Calculations on CH2C(O)CHCHCHC* dissociation to CH2C(O)CCHCHC* + H* at the (111) surface of platinum with optB88-vdW//rev-vdW-DF2 (remark: not checked against measurements) yield a reaction energy (each species adsorbed separately) of 0.22 eV.

Calculations on cyclo[C(CH2O)CHCHCHCH]* + * → cyclo[C(CHO)CHCHCHCH]* + H* over Rh(100) with rev-vdW-DF2 (remark: not checked against measurements) yield a reaction energy (each species adsorbed separately) of -0.20 eV.

With RPBE//rev-vdW-DF2, we obtain for the reaction Ir(cyclo[CH2CH2CHCHCH2CHCHCH])(MeCp)* → Ir(MeCp)* + cyclo[CH2CH2CHCHCH2CHCHCH]* on Ir(100) (remark: this method puts whole depositions too far uphill; an adsorbate's ring lies on the surface, and has nearly left its metal; close to its periodic image, so may depend on the cell's size) a reaction energy (each species adsorbed separately) of -1.74 eV.

Calculations on CH3CH2OH* → CH3CH2O* + H* on Ru(0001) with 1.3 1,5-cyclooctadiene molecules per nm² preadsorbed (1.59 nm² cell, cod: 1,5-cyclooctadiene) with rev-vdW-DF2 (remark: not checked against measurements) yield a reaction energy (each species adsorbed separately) of -0.71 eV.

Calculations on the surface reaction Ru(C2H4)Cl(CO)3_ads → RuCl(CO)3_ads + C2H4_ads at the Al/Ru-terminated (110) surface of RuAl with RPBE//rev-vdW-DF2 (remark: this method puts whole depositions too far uphill; a ligand is bound by another atom than usual) yield a reaction energy (each species adsorbed separately) of -0.20 eV.

Calculations on the etch step (*Ge)(*GeH)2GeH + F2(g) → (*Ge)(*GeH)2GeF + HF(g) (F2 replacing H) on Ge(110), with one H on each top Ge atom (1.36 nm² cell) with HSE06-D3(BJ)//r2SCAN+rVV10 (remark: not checked against measurements) yield a reaction energy (from the separated reactants to the separated products) of -6.06 eV.

With r2SCAN+rVV10//rev-vdW-DF2, we obtain for the reaction cyclo[CCCHCHCH]* → CHCHCCCH* on Co/Si-terminated CoSi2(110) (remark: not checked against measurements; the surface itself rearranges) a reaction energy (each species adsorbed separately) of 0.66 eV.

Calculations on the reaction O-Zr(NEt2)3* + H2O → O-Zr(NEt2)2(OH)* + HNEt2 (co-reactant's ligand exchange; following O-H* + Zr(NEt2)4 → O-Zr(NEt2)3* + HNEt2; the grafted Zr is bonded to two O of the surface) on hydroxylated monoclinic ZrO2(-111), with 4.5 bridging OH per nm² (1.33 nm² cell) with rev-vdW-DF2//r2SCAN+rVV10 (remark: not checked against measurements; other bonds change too) yield a reaction energy (from the separated reactants to the separated products) of -0.99 eV and a reaction energy (from the separated reactants to the adsorbed products, before desorption) of -0.84 eV.

With r2SCAN+rVV10//rev-vdW-DF2, we obtain for the reaction Al(iPr-amd)* → Al* + iPr-amd* on Al/Cu-terminated η2-CuAl(001) (axes b < c < a) (iPr-amd: N,N'-diisopropylacetamidinate) (remark: this method puts whole depositions too far uphill) a reaction energy (each species adsorbed separately) of -0.37 eV.

Calculations on the reaction cyclo[CH(SiI)CHCHCHCH]* → (Cp)* + SiI* on Si-terminated HfSi(210) (axes b < c < a) with r2SCAN+rVV10//rev-vdW-DF2 (remark: not checked against measurements) yield a reaction energy (each species adsorbed separately) of -0.19 eV.